Relaxed structures from a DFT study of SiH3N(CH3)2 adsorbed on Si-terminated tetragonal WSi2(112) precovered with 8.0 Cl per nm²

They can include metastable forms and reference structures, such as a clean host or a free molecule. Learned potentials proposed many of the starting structures, and made any amorphous part.

A slab (Cl10Si60W24), relaxed in rev-vdW-DF2 with the first 48 atoms held:
94
Lattice="12.8777 0 0 -3.2607 9.6582 0 0 0 25" pbc="T T F"
Si 3.079 3.092 6
Si 9.518 3.092 6
Si -0.154 6.311 6
Si 6.285 6.311 6
Si 3.051 9.531 6
Si 9.49 9.531 6
Si 5.51 2.3 6.67
Si 11.949 2.3 6.67
Si 2.276 5.519 6.67
Si 8.715 5.519 6.67
Si -0.957 8.739 6.67
Si 5.482 8.739 6.67
W 1.479 1.485 7.322
W 7.918 1.485 7.322
W 4.685 4.705 7.322
W 11.124 4.705 7.322
W 1.451 7.924 7.322
W 7.89 7.924 7.322
Si 3.887 0.671 7.973
Si 10.326 0.671 7.973
Si 0.654 3.89 7.973
Si 7.093 3.89 7.973
Si 3.86 7.109 7.973
Si 10.299 7.109 7.973
Si 3.085 3.098 8.643
Si 9.524 3.098 8.643
Si -0.148 6.317 8.643
Si 6.29 6.317 8.643
Si 3.057 9.537 8.643
Si 9.496 9.537 8.643
W 5.493 2.283 9.294
W 11.932 2.283 9.294
W 2.26 5.503 9.294
W 8.699 5.503 9.294
W -0.973 8.722 9.294
W 5.465 8.722 9.294
Si 1.462 1.468 9.946
Si 7.901 1.468 9.946
Si 4.668 4.688 9.946
Si 11.107 4.688 9.946
Si 1.435 7.907 9.946
Si 7.874 7.907 9.946
Si 3.893 0.676 10.616
Si 10.332 0.676 10.616
Si 0.66 3.896 10.616
Si 7.099 3.896 10.616
Si 3.866 7.115 10.616
Si 10.304 7.115 10.616
W 3.08 3.082 11.268
W 9.501 3.085 11.272
W -0.148 6.303 11.252
W 6.288 6.3 11.261
W 3.038 9.535 11.253
W 9.488 9.536 11.264
Si 5.443 2.345 11.899
Si 2.25 5.523 11.902
Si 8.714 5.507 11.885
Si -0.953 8.715 11.89
Si 5.441 8.732 11.903
Si 11.955 2.282 12.016
Si 8.048 1.433 12.599
Si 1.448 7.937 12.591
Si 1.474 1.463 12.71
Si 11.163 4.716 12.744
Si 4.69 4.709 12.801
Si 7.892 7.882 12.759
W 10.314 7.118 13.133
W 3.923 0.617 13.221
W 10.347 0.653 13.176
W 0.7 3.945 13.192
W 7.142 3.944 13.205
W 3.857 7.159 13.163
Si 3.008 3.314 13.818
Si 6.277 6.271 13.834
Si 9.614 9.442 13.835
Si 9.603 3.097 13.858
Si 6.238 1.552 14.02
Si -0.325 6.138 14.347
Si 8.95 5.462 14.503
Si 2.268 5.684 14.52
Si -0.818 8.567 14.485
Si 5.731 8.593 14.511
Si 2.664 8.944 14.537
Si 11.524 1.322 15.171
Cl 3.46 1.945 15.415
Cl 0.059 2.953 15.412
Cl 6.558 3.077 15.601
Cl -0.824 5.736 16.376
Cl -1.232 8.961 16.508
Cl 2.611 5.305 16.552
Cl 8.607 5.577 16.558
Cl 5.647 8.371 16.583
Cl 2.263 8.853 16.585
Cl 11.38 0.911 17.172

A slab (Cl10Si60W24), relaxed in rev-vdW-DF2 with the first 48 atoms held:
94
Lattice="12.8777 0 0 -3.2607 9.6582 0 0 0 25" pbc="T T F"
Si 3.079 3.092 6
Si 9.518 3.092 6
Si -0.154 6.311 6
Si 6.285 6.311 6
Si 3.051 9.531 6
Si 9.49 9.531 6
Si 5.51 2.3 6.67
Si 11.949 2.3 6.67
Si 2.276 5.519 6.67
Si 8.715 5.519 6.67
Si -0.957 8.739 6.67
Si 5.482 8.739 6.67
W 1.479 1.485 7.322
W 7.918 1.485 7.322
W 4.685 4.705 7.322
W 11.124 4.705 7.322
W 1.451 7.924 7.322
W 7.89 7.924 7.322
Si 3.887 0.671 7.973
Si 10.326 0.671 7.973
Si 0.654 3.89 7.973
Si 7.093 3.89 7.973
Si 3.86 7.109 7.973
Si 10.299 7.109 7.973
Si 3.085 3.098 8.643
Si 9.524 3.098 8.643
Si -0.148 6.317 8.643
Si 6.29 6.317 8.643
Si 3.057 9.537 8.643
Si 9.496 9.537 8.643
W 5.493 2.283 9.294
W 11.932 2.283 9.294
W 2.26 5.503 9.294
W 8.699 5.503 9.294
W -0.973 8.722 9.294
W 5.465 8.722 9.294
Si 1.462 1.468 9.946
Si 7.901 1.468 9.946
Si 4.668 4.688 9.946
Si 11.107 4.688 9.946
Si 1.435 7.907 9.946
Si 7.874 7.907 9.946
Si 3.893 0.676 10.616
Si 10.332 0.676 10.616
Si 0.66 3.896 10.616
Si 7.099 3.896 10.616
Si 3.866 7.115 10.616
Si 10.304 7.115 10.616
W 3.065 3.074 11.285
W 9.504 3.074 11.285
W -0.142 6.304 11.276
W 6.297 6.304 11.276
W 3.048 9.54 11.252
W 9.487 9.54 11.252
Si 5.451 2.346 11.894
Si 11.89 2.345 11.895
Si 2.284 5.504 11.889
Si 8.723 5.504 11.889
Si -0.99 8.723 11.9
Si 5.449 8.723 11.9
Si 1.622 1.385 12.588
Si 8.061 1.385 12.588
Si 1.467 7.932 12.61
Si 7.906 7.932 12.61
Si 4.684 4.705 12.818
Si 11.123 4.705 12.818
W 0.682 3.95 13.207
W 7.121 3.95 13.207
W 3.859 7.146 13.161
W 10.298 7.146 13.161
W 3.951 0.601 13.253
W 10.389 0.601 13.253
Si -0.125 6.267 13.848
Si 6.314 6.267 13.848
Si 3.038 3.276 13.862
Si 9.477 3.276 13.862
Si -0.198 1.559 14.014
Si 6.241 1.559 14.014
Si 2.449 5.582 14.54
Si 8.888 5.582 14.54
Si -0.724 8.472 14.504
Si 5.714 8.472 14.504
Si 2.715 8.947 14.555
Si 9.154 8.947 14.556
Cl 3.326 1.834 15.473
Cl 9.765 1.834 15.473
Cl 0.001 3.123 15.576
Cl 6.439 3.123 15.576
Cl 2.395 5.383 16.617
Cl 8.835 5.383 16.617
Cl -0.815 8.44 16.582
Cl 5.623 8.439 16.583
Cl 2.415 8.963 16.619
Cl 8.854 8.962 16.619

A slab (Cl10Si60W24), relaxed in rev-vdW-DF2 with the first 48 atoms held:
94
Lattice="12.8777 0 0 -3.2607 9.6582 0 0 0 25" pbc="T T F"
Si 3.079 3.092 6
Si 9.518 3.092 6
Si -0.154 6.311 6
Si 6.285 6.311 6
Si 3.051 9.531 6
Si 9.49 9.531 6
Si 5.51 2.3 6.67
Si 11.949 2.3 6.67
Si 2.276 5.519 6.67
Si 8.715 5.519 6.67
Si -0.957 8.739 6.67
Si 5.482 8.739 6.67
W 1.479 1.485 7.322
W 7.918 1.485 7.322
W 4.685 4.705 7.322
W 11.124 4.705 7.322
W 1.451 7.924 7.322
W 7.89 7.924 7.322
Si 3.887 0.671 7.973
Si 10.326 0.671 7.973
Si 0.654 3.89 7.973
Si 7.093 3.89 7.973
Si 3.86 7.109 7.973
Si 10.299 7.109 7.973
Si 3.085 3.098 8.643
Si 9.524 3.098 8.643
Si -0.148 6.317 8.643
Si 6.29 6.317 8.643
Si 3.057 9.537 8.643
Si 9.496 9.537 8.643
W 5.493 2.283 9.294
W 11.932 2.283 9.294
W 2.26 5.503 9.294
W 8.699 5.503 9.294
W -0.973 8.722 9.294
W 5.465 8.722 9.294
Si 1.462 1.468 9.946
Si 7.901 1.468 9.946
Si 4.668 4.688 9.946
Si 11.107 4.688 9.946
Si 1.435 7.907 9.946
Si 7.874 7.907 9.946
Si 3.893 0.676 10.616
Si 10.332 0.676 10.616
Si 0.66 3.896 10.616
Si 7.099 3.896 10.616
Si 3.866 7.115 10.616
Si 10.304 7.115 10.616
W 3.071 3.085 11.229
W -0.154 6.311 11.238
W 3.042 9.532 11.245
W 9.499 9.528 11.245
W 9.517 3.099 11.265
W 6.284 6.312 11.251
Si 11.913 2.321 11.898
Si 2.273 5.511 11.885
Si 8.724 5.477 11.914
Si -0.943 8.714 11.904
Si 5.477 8.755 11.875
Si 5.483 2.307 12.024
Si 11.159 4.737 12.636
Si 7.874 1.476 12.69
Si 7.854 7.907 12.732
Si 1.442 1.444 12.796
Si 4.658 4.675 12.807
Si 1.416 7.901 12.765
W 10.363 0.705 13.145
W 0.676 3.909 13.142
W 3.87 7.146 13.125
W 10.323 7.143 13.146
W 3.893 0.68 13.209
W 7.17 3.952 13.218
Si 3.014 3.117 13.834
Si 6.195 6.325 13.826
Si 9.451 9.446 13.842
Si 3.058 9.507 13.84
Si 9.216 2.713 14.282
Si 2.087 5.798 14.442
Si -0.485 5.999 14.352
Si -0.635 2.14 14.496
Si 8.608 5.813 14.508
Si -0.887 8.735 14.518
Si 5.556 8.812 14.514
Si 4.6 1.492 15.47
Cl 6.115 3.216 15.454
Cl -0.946 5.433 16.326
Cl 9.23 2.68 16.374
Cl -0.356 1.916 16.543
Cl 2.467 5.851 16.487
Cl 8.355 6.058 16.556
Cl 5.56 8.625 16.58
Cl -1.149 8.778 16.579
Cl 5.617 0.233 16.813
Cl 3.284 2.45 16.799

A slab (Cl10Si60W24), relaxed in rev-vdW-DF2 with the first 48 atoms held:
94
Lattice="12.8777 0 0 -3.2607 9.6582 0 0 0 25" pbc="T T F"
Si 3.079 3.092 6
Si 9.518 3.092 6
Si -0.154 6.311 6
Si 6.285 6.311 6
Si 3.051 9.531 6
Si 9.49 9.531 6
Si 5.51 2.3 6.67
Si 11.949 2.3 6.67
Si 2.276 5.519 6.67
Si 8.715 5.519 6.67
Si -0.957 8.739 6.67
Si 5.482 8.739 6.67
W 1.479 1.485 7.322
W 7.918 1.485 7.322
W 4.685 4.705 7.322
W 11.124 4.705 7.322
W 1.451 7.924 7.322
W 7.89 7.924 7.322
Si 3.887 0.671 7.973
Si 10.326 0.671 7.973
Si 0.654 3.89 7.973
Si 7.093 3.89 7.973
Si 3.86 7.109 7.973
Si 10.299 7.109 7.973
Si 3.085 3.098 8.643
Si 9.524 3.098 8.643
Si -0.148 6.317 8.643
Si 6.29 6.317 8.643
Si 3.057 9.537 8.643
Si 9.496 9.537 8.643
W 5.493 2.283 9.294
W 11.932 2.283 9.294
W 2.26 5.503 9.294
W 8.699 5.503 9.294
W -0.973 8.722 9.294
W 5.465 8.722 9.294
Si 1.462 1.468 9.946
Si 7.901 1.468 9.946
Si 4.668 4.688 9.946
Si 11.107 4.688 9.946
Si 1.435 7.907 9.946
Si 7.874 7.907 9.946
Si 3.893 0.676 10.616
Si 10.332 0.676 10.616
Si 0.66 3.896 10.616
Si 7.099 3.896 10.616
Si 3.866 7.115 10.616
Si 10.304 7.115 10.616
W 3.07 3.085 11.242
W -0.155 6.312 11.234
W 9.513 3.096 11.257
W 6.284 6.308 11.258
W 3.044 9.531 11.252
W 9.497 9.526 11.258
Si 11.909 2.313 11.904
Si 2.234 5.54 11.896
Si 8.71 5.471 11.921
Si -0.933 8.69 11.92
Si 5.484 8.754 11.878
Si 5.487 2.295 12.027
Si 11.124 4.708 12.524
Si 7.874 1.473 12.68
Si 4.67 4.664 12.748
Si 1.47 7.925 12.682
Si 7.863 7.9 12.736
Si 1.434 1.46 12.761
W 3.89 7.131 13.13
W 3.888 0.679 13.223
W 10.365 0.7 13.154
W 0.657 3.939 13.162
W 7.157 3.945 13.23
W 10.341 7.121 13.169
Si 3.045 3.07 13.832
Si 6.206 6.318 13.837
Si 3.056 9.475 13.851
Si 9.439 9.455 13.854
Si 9.195 2.691 14.301
Si -0.734 5.715 14.44
Si -0.603 2.139 14.518
Si 2.492 5.43 14.47
Si 8.578 5.847 14.531
Si 5.574 8.798 14.521
Si -1.015 8.854 14.521
Si 4.613 1.447 15.489
Cl 6.096 3.199 15.466
Cl 9.202 2.649 16.393
Cl -0.996 5.396 16.478
Cl 2.518 5.689 16.526
Cl -0.368 1.906 16.57
Cl 8.332 6.049 16.584
Cl 5.586 8.599 16.586
Cl -1.194 8.777 16.587
Cl 5.649 0.183 16.812
Cl 3.293 2.367 16.837

A slab (C2Cl10H9NSi61W24), relaxed in rev-vdW-DF2 with the first 48 atoms held:
107
Lattice="12.8777 0 0 -3.2607 9.6582 0 0 0 27.5" pbc="T T F"
Si 3.079 3.092 6
Si 9.518 3.092 6
Si -0.154 6.311 6
Si 6.285 6.311 6
Si 3.051 9.531 6
Si 9.49 9.531 6
Si 5.51 2.3 6.67
Si 11.949 2.3 6.67
Si 2.276 5.519 6.67
Si 8.715 5.519 6.67
Si -0.957 8.739 6.67
Si 5.482 8.739 6.67
W 1.479 1.485 7.322
W 7.918 1.485 7.322
W 4.685 4.705 7.322
W 11.124 4.705 7.322
W 1.451 7.924 7.322
W 7.89 7.924 7.322
Si 3.887 0.671 7.973
Si 10.326 0.671 7.973
Si 0.654 3.89 7.973
Si 7.093 3.89 7.973
Si 3.86 7.109 7.973
Si 10.299 7.109 7.973
Si 3.085 3.098 8.643
Si 9.524 3.098 8.643
Si -0.148 6.317 8.643
Si 6.29 6.317 8.643
Si 3.057 9.537 8.643
Si 9.496 9.537 8.643
W 5.493 2.283 9.294
W 11.932 2.283 9.294
W 2.26 5.503 9.294
W 8.699 5.503 9.294
W -0.973 8.722 9.294
W 5.465 8.722 9.294
Si 1.462 1.468 9.946
Si 7.901 1.468 9.946
Si 4.668 4.688 9.946
Si 11.107 4.688 9.946
Si 1.435 7.907 9.946
Si 7.874 7.907 9.946
Si 3.893 0.676 10.616
Si 10.332 0.676 10.616
Si 0.66 3.896 10.616
Si 7.099 3.896 10.616
Si 3.866 7.115 10.616
Si 10.304 7.115 10.616
W 3.07 3.085 11.243
W -0.156 6.311 11.233
W 9.516 3.098 11.268
W 6.283 6.308 11.26
W 3.043 9.531 11.254
W 9.499 9.526 11.257
Si 11.914 2.31 11.901
Si 2.235 5.54 11.892
Si 8.708 5.477 11.915
Si -0.932 8.691 11.918
Si 5.484 8.753 11.878
Si 5.487 2.296 12.027
Si 11.122 4.706 12.53
Si 7.875 1.471 12.688
Si 1.468 7.926 12.68
Si 7.859 7.898 12.74
Si 1.436 1.46 12.761
Si 4.671 4.662 12.757
W 10.368 0.696 13.15
W 3.885 7.132 13.132
W 3.889 0.679 13.225
W 0.659 3.94 13.161
W 7.157 3.946 13.226
W 10.342 7.123 13.165
Si 3.048 3.081 13.832
Si 6.198 6.318 13.847
Si 3.058 9.48 13.85
Si 9.439 9.454 13.851
Si 9.237 2.735 14.24
Si -0.736 5.719 14.436
Si -0.595 2.134 14.515
Si 2.456 5.455 14.461
Si 8.572 5.859 14.52
Si 5.545 8.826 14.52
Si -1.015 8.854 14.517
Si 4.61 1.45 15.483
Cl 6.145 3.149 15.466
Cl 9.289 2.743 16.345
Cl -1.017 5.395 16.475
Cl 2.406 5.73 16.517
Cl -0.337 1.897 16.569
Cl 8.363 6.116 16.579
Cl 5.568 8.653 16.596
Cl -1.193 8.784 16.588
Cl 5.601 0.183 16.848
Cl 3.294 2.414 16.822
H 5.345 5.356 17.326
H 7.203 2.359 18.557
H 7.855 3.999 18.808
Si 5.401 5.306 18.819
C 7.199 3.231 19.239
H 6.412 6.314 19.26
H 4.838 1.889 19.433
N 5.857 3.747 19.433
H 4.054 5.609 19.382
C 4.939 2.806 20.042
H 7.635 2.903 20.202
H 3.944 3.254 20.156
H 5.302 2.502 21.043

A slab (C2Cl10H9NSi61W24), relaxed in rev-vdW-DF2 with the first 48 atoms held:
107
Lattice="12.8777 0 0 -3.2607 9.6582 0 0 0 27.5" pbc="T T F"
Si 3.079 3.092 6
Si 9.518 3.092 6
Si -0.154 6.311 6
Si 6.285 6.311 6
Si 3.051 9.531 6
Si 9.49 9.531 6
Si 5.51 2.3 6.67
Si 11.949 2.3 6.67
Si 2.276 5.519 6.67
Si 8.715 5.519 6.67
Si -0.957 8.739 6.67
Si 5.482 8.739 6.67
W 1.479 1.485 7.322
W 7.918 1.485 7.322
W 4.685 4.705 7.322
W 11.124 4.705 7.322
W 1.451 7.924 7.322
W 7.89 7.924 7.322
Si 3.887 0.671 7.973
Si 10.326 0.671 7.973
Si 0.654 3.89 7.973
Si 7.093 3.89 7.973
Si 3.86 7.109 7.973
Si 10.299 7.109 7.973
Si 3.085 3.098 8.643
Si 9.524 3.098 8.643
Si -0.148 6.317 8.643
Si 6.29 6.317 8.643
Si 3.057 9.537 8.643
Si 9.496 9.537 8.643
W 5.493 2.283 9.294
W 11.932 2.283 9.294
W 2.26 5.503 9.294
W 8.699 5.503 9.294
W -0.973 8.722 9.294
W 5.465 8.722 9.294
Si 1.462 1.468 9.946
Si 7.901 1.468 9.946
Si 4.668 4.688 9.946
Si 11.107 4.688 9.946
Si 1.435 7.907 9.946
Si 7.874 7.907 9.946
Si 3.893 0.676 10.616
Si 10.332 0.676 10.616
Si 0.66 3.896 10.616
Si 7.099 3.896 10.616
Si 3.866 7.115 10.616
Si 10.304 7.115 10.616
W 9.509 3.087 11.243
W -0.161 6.304 11.247
W 6.277 6.309 11.245
W 3.068 3.088 11.264
W 3.061 9.532 11.288
W 9.489 9.521 11.278
Si 5.506 2.294 11.886
Si 11.901 2.3 11.912
Si 2.201 5.545 11.912
Si 8.7 5.481 11.908
Si 5.481 8.714 12.025
Si -0.94 8.677 12.073
Si 11.093 4.69 12.505
Si 7.937 1.482 12.614
Si 1.472 7.959 12.638
Si 1.484 1.471 12.679
Si 4.642 4.662 12.717
Si 7.843 7.913 12.733
W 3.934 0.742 13.174
W 10.377 0.755 13.232
W 0.649 3.933 13.167
W 7.097 3.922 13.151
W 3.86 7.073 13.184
W 10.319 7.064 13.211
Si 6.272 0.007 13.842
Si 3.012 3.047 13.842
Si 6.192 6.284 13.829
Si 9.47 9.585 13.8
Si 9.043 2.755 14.331
Si -0.728 5.679 14.404
Si -0.717 2.277 14.543
Si 5.406 2.596 14.527
Si 2.491 5.384 14.515
Si 8.462 5.87 14.517
Si -1.91 8.369 15.167
Si 4.474 8.374 15.162
Cl -0.032 9.464 15.448
Cl 6.428 9.338 15.466
Cl 8.89 2.66 16.431
Cl -0.876 5.574 16.501
Cl -0.572 2.082 16.61
Cl 5.259 2.419 16.605
Cl 2.518 5.17 16.589
Cl 8.24 5.954 16.588
Cl 3.877 8.362 17.136
Cl -2.545 8.53 17.114
H 5.469 5.422 17.599
H 7.122 2.387 19.07
H 8.918 4.271 19.052
Si 5.696 5.5 19.076
H 6.158 6.879 19.41
N 6.893 4.408 19.697
H 4.397 5.176 19.74
H 5.544 2.793 19.801
C 8.296 4.754 19.83
H 8.436 5.841 19.751
C 6.624 2.991 19.854
H 6.992 2.635 20.834
H 8.679 4.427 20.814

A slab (C2Cl10H9NSi61W24), relaxed in rev-vdW-DF2 with the first 48 atoms held:
107
Lattice="12.8777 0 0 -3.2607 9.6582 0 0 0 27.5" pbc="T T F"
Si 3.079 3.092 6
Si 9.518 3.092 6
Si -0.154 6.311 6
Si 6.285 6.311 6
Si 3.051 9.531 6
Si 9.49 9.531 6
Si 5.51 2.3 6.67
Si 11.949 2.3 6.67
Si 2.276 5.519 6.67
Si 8.715 5.519 6.67
Si -0.957 8.739 6.67
Si 5.482 8.739 6.67
W 1.479 1.485 7.322
W 7.918 1.485 7.322
W 4.685 4.705 7.322
W 11.124 4.705 7.322
W 1.451 7.924 7.322
W 7.89 7.924 7.322
Si 3.887 0.671 7.973
Si 10.326 0.671 7.973
Si 0.654 3.89 7.973
Si 7.093 3.89 7.973
Si 3.86 7.109 7.973
Si 10.299 7.109 7.973
Si 3.085 3.098 8.643
Si 9.524 3.098 8.643
Si -0.148 6.317 8.643
Si 6.29 6.317 8.643
Si 3.057 9.537 8.643
Si 9.496 9.537 8.643
W 5.493 2.283 9.294
W 11.932 2.283 9.294
W 2.26 5.503 9.294
W 8.699 5.503 9.294
W -0.973 8.722 9.294
W 5.465 8.722 9.294
Si 1.462 1.468 9.946
Si 7.901 1.468 9.946
Si 4.668 4.688 9.946
Si 11.107 4.688 9.946
Si 1.435 7.907 9.946
Si 7.874 7.907 9.946
Si 3.893 0.676 10.616
Si 10.332 0.676 10.616
Si 0.66 3.896 10.616
Si 7.099 3.896 10.616
Si 3.866 7.115 10.616
Si 10.304 7.115 10.616
W 3.07 3.085 11.244
W -0.156 6.311 11.233
W 9.514 3.097 11.261
W 6.283 6.308 11.261
W 3.044 9.531 11.254
W 9.498 9.527 11.258
Si 11.911 2.312 11.902
Si 2.235 5.539 11.893
Si 8.709 5.473 11.917
Si -0.932 8.691 11.918
Si 5.484 8.752 11.876
Si 5.486 2.295 12.027
Si 11.122 4.708 12.524
Si 7.877 1.474 12.68
Si 1.469 7.925 12.68
Si 7.86 7.899 12.739
Si 1.435 1.461 12.761
Si 4.672 4.662 12.753
W 3.887 7.13 13.133
W 3.888 0.678 13.226
W 10.366 0.699 13.152
W 0.657 3.94 13.162
W 7.159 3.942 13.23
W 10.341 7.123 13.164
Si 3.046 3.078 13.834
Si 6.2 6.316 13.849
Si 3.058 9.479 13.849
Si 9.438 9.455 13.853
Si 9.211 2.706 14.286
Si -0.741 5.715 14.437
Si -0.601 2.136 14.516
Si 2.457 5.453 14.463
Si 8.575 5.857 14.52
Si 5.551 8.82 14.509
Si -1.017 8.852 14.517
Si 4.612 1.438 15.489
Cl 6.128 3.154 15.46
Cl 9.228 2.687 16.386
Cl -1.031 5.381 16.472
Cl 2.386 5.726 16.52
Cl -0.357 1.899 16.571
Cl 8.384 6.103 16.581
Cl 5.582 8.637 16.582
Cl -1.192 8.776 16.589
Cl 5.626 0.168 16.833
Cl 3.313 2.39 16.846
H 5.354 5.463 17.19
Si 5.442 5.257 18.67
H 6.606 4.369 18.955
H 4.156 4.664 19.135
H 7.154 8.187 19.118
H 4.552 8.515 19.282
H 7.771 6.582 19.6
N 5.671 6.725 19.571
H 3.602 7.078 19.75
C 6.977 7.319 19.784
C 4.559 7.597 19.901
H 7.07 7.676 20.826
H 4.617 7.913 20.959

A slab (C2Cl10H9NSi61W24), relaxed in rev-vdW-DF2 with the first 48 atoms held:
107
Lattice="12.8777 0 0 -3.2607 9.6582 0 0 0 27.5" pbc="T T F"
Si 3.079 3.092 6
Si 9.518 3.092 6
Si -0.154 6.311 6
Si 6.285 6.311 6
Si 3.051 9.531 6
Si 9.49 9.531 6
Si 5.51 2.3 6.67
Si 11.949 2.3 6.67
Si 2.276 5.519 6.67
Si 8.715 5.519 6.67
Si -0.957 8.739 6.67
Si 5.482 8.739 6.67
W 1.479 1.485 7.322
W 7.918 1.485 7.322
W 4.685 4.705 7.322
W 11.124 4.705 7.322
W 1.451 7.924 7.322
W 7.89 7.924 7.322
Si 3.887 0.671 7.973
Si 10.326 0.671 7.973
Si 0.654 3.89 7.973
Si 7.093 3.89 7.973
Si 3.86 7.109 7.973
Si 10.299 7.109 7.973
Si 3.085 3.098 8.643
Si 9.524 3.098 8.643
Si -0.148 6.317 8.643
Si 6.29 6.317 8.643
Si 3.057 9.537 8.643
Si 9.496 9.537 8.643
W 5.493 2.283 9.294
W 11.932 2.283 9.294
W 2.26 5.503 9.294
W 8.699 5.503 9.294
W -0.973 8.722 9.294
W 5.465 8.722 9.294
Si 1.462 1.468 9.946
Si 7.901 1.468 9.946
Si 4.668 4.688 9.946
Si 11.107 4.688 9.946
Si 1.435 7.907 9.946
Si 7.874 7.907 9.946
Si 3.893 0.676 10.616
Si 10.332 0.676 10.616
Si 0.66 3.896 10.616
Si 7.099 3.896 10.616
Si 3.866 7.115 10.616
Si 10.304 7.115 10.616
W 3.07 3.084 11.243
W -0.155 6.311 11.236
W 9.521 3.104 11.289
W 6.282 6.309 11.253
W 3.042 9.531 11.25
W 9.5 9.524 11.253
Si 11.924 2.308 11.898
Si 2.235 5.541 11.893
Si 8.705 5.485 11.914
Si -0.933 8.691 11.917
Si 5.484 8.756 11.875
Si 5.49 2.294 12.029
Si 11.124 4.707 12.546
Si 7.867 1.464 12.706
Si 1.468 7.923 12.681
Si 7.856 7.896 12.742
Si 1.435 1.457 12.761
Si 4.666 4.66 12.761
W 10.369 0.693 13.143
W 3.886 7.137 13.126
W 3.889 0.679 13.225
W 0.665 3.938 13.163
W 7.149 3.95 13.216
W 10.343 7.124 13.167
Si 3.052 3.072 13.832
Si 6.192 6.319 13.836
Si 3.052 9.478 13.848
Si 9.437 9.45 13.845
Si 9.282 2.795 14.152
Si -0.708 5.739 14.431
Si -0.579 2.127 14.517
Si 2.498 5.434 14.468
Si 8.553 5.881 14.523
Si -1.017 8.857 14.518
Si 5.526 8.851 14.507
Si 4.622 1.437 15.487
Cl 6.187 3.12 15.477
Cl 9.456 2.967 16.246
Cl -0.92 5.462 16.484
Cl 2.562 5.689 16.527
Cl -0.286 1.889 16.569
Cl 8.288 6.17 16.573
Cl 5.552 8.669 16.584
Cl -1.218 8.807 16.587
Cl 5.596 0.118 16.815
Cl 3.342 2.392 16.852
H 7.764 1.531 18.335
H 10.101 0.813 18.538
H 7.259 3.08 19.056
C 7.885 2.191 19.21
C 10.197 1.446 19.437
N 9.279 2.569 19.363
H 11.125 4.418 19.401
H 8.754 5.12 19.434
H 11.236 1.801 19.493
Si 9.758 4.139 19.929
H 7.504 1.643 20.096
H 9.999 0.81 20.322
H 9.817 4.233 21.426
